Calculated properties

trigonal In2CuAu3Sn3 in P3m1, #156, Zn_In (4-fold site), 1 in every 8 substituted
functional: DFT-PBEsol
DOS within ~0.4 eV of EF: 0.350 states/eV per atom

rhombohedral CoPd5 in R32, #155
functional: DFT-r2SCAN
DOS within ~0.4 eV of EF: 1.111 states/eV per atom
spin polarisation near the Fermi level: -38.86 %
maximum local spin moment: 2.409 μ_B

orthorhombic LaGe5 in Immm, #71, Sn_Ge (10-fold site), 1 in every 20 substituted
functional: PBEsol+D3(BJ)
DOS within ~0.4 eV of EF: 0.422 states/eV per atom

monoclinic Sr3Ga3Al2 in P21/m, #11
functional: rMS-RPBEl
DOS within ~0.4 eV of EF: 0.359 states/eV per atom